First-principles data

Cr2Fe5SiB2 (P4/mbm, no. 127); r²SCAN; net magnetization: 0.23 T; Fermi-level spin polarization: 89 %